a-SiO2 (4.1 OH/nm²), band of the wag of CH2 bonded to C and Si (one mode per cell) at the reacting site after the step O-H* + O-Si(nPr)Cl2* → (O)2Si(nPr)Cl* + HCl (earlier: Si(nPr)Cl3 binds at O-H and loses Cl as HCl), 1.5 nm² cell by r2SCAN+rVV10 (remark: such values missed their lab check in r2SCAN+rVV10; one small patch, and a learned potential made the glass; the product may have lower forms) → harmonic frequency ω 1231 cm^-1